Computed values

La3AlGe (115) surface (Fmmm, No. 69) | r2SCAN meta-GGA | surface energy γ: 0.91 J m⁻²